Ru3PtGeSi3 (P4mm) by HSE06 => formation energy per atom -0.55 eV atom⁻¹
LaPdMnGe2 (I-4m2) by PBEsol => C13 84.14 GPa, C33 156.7 GPa, C44 59.34 GPa, maximum local spin moment 3.363 Bohr magnetons, Poisson's ratio (Voigt–Reuss–Hill average) 0.294, aggregate compressional wave velocity V_P 4.702 km s⁻¹
TiMoVCrC2 (P4mm) by MACE-MPA-0 (machine-learned potential) => C44 128.8 GPa, Poisson's ratio (Voigt–Reuss–Hill average) 0.264, aggregate compressional wave velocity V_P 8.258 km s⁻¹, shear sound speed (polycrystalline) 4.676 km s⁻¹, Debye characteristic temperature from elastic data 692.4 K
Ga4AlP4Sb (Imm2), ε_biax = -3% in the (001) plane by MACE-MPA-0 (machine-learned potential) => strain energy 13.98 meV atom⁻¹, mean in-plane stress σ_∥ (positive = tensile) -3.331 GPa
Mg2VO3 (Immm) by HSE06 => V/N 9.5 A^3/atom
1T-TaSe2 (P-3m1), uniaxial strain ∥ [1-100]: -2% by LDA => density of states within about 0.2 eV of the Fermi energy 0.461 states/eV per atom, average Fermi velocity 6.115 10⁵ m/s, strain energy 3.983 meV atom⁻¹, longitudinal stress in uniaxial tension (+) or compression (−) -3.084 GPa
PbGe2F6 (C2/m) by PBEsol => ε(0) 17.8
MgZnS2 (I-42d) by PBEsol => ε(0) 7.8